At the r2SCAN+rVV10 level, a freestanding (010)-oriented HfO₂ thin film 6 cation layers thick, cut from the ferroelectric orthorhombic Pca2_1 phase (polar axis [001], 1 added O (peroxo) per side per 26 Å² cell) (remark: not checked against measurements) shows a surface formation energy (mean of both faces, relative to the crystal and free O2 at 0 K) of 2.34 J/m², a ΔE vs. bulk m-phase (P21/c) and free O₂ at 0 K of 686.3 meV per cation, a total energy of the corresponding bulk phase relative to the bulk m-phase (P21/c) of 44.8 meV per cation, an oxygen adsorption energy E_ads per adatom in the peroxo configuration, with respect to the clean film and O₂ (exothermic if negative) of 0.021 eV, a magnitude of the vacuum potential step across the slab of 0.00 eV and an ionization energy shift with respect to the bare film (referenced to the bulk band edge, average of both faces) of -0.03 eV.
According to one-shot HSE06 on r2SCAN+rVV10 orbitals and geometries, a freestanding (101)-oriented ZrO₂ thin film 6 cation layers thick, cut from the ferroelectric orthorhombic Pca2_1 phase (polarization along c, 1 OH⁻ adsorbed on the positive surface and 1 H⁺ on the negative surface per 37 Å² cell) (remark: not checked against measurements) has a surface formation energy (mean of both faces, relative to the crystal and free H2O at 0 K) of 1.16 J/m², a ΔE vs. bulk m-phase (P21/c) and free H₂O at 0 K of 508.3 meV per cation, a total energy of the corresponding bulk phase relative to the bulk m-phase (P21/c) of 62.4 meV per cation and a reaction energy ΔE per +/− charge pair deposited on the surfaces of the adsorbate-free slab, with H₂O as reactant (negative if downhill) of -2.477 eV.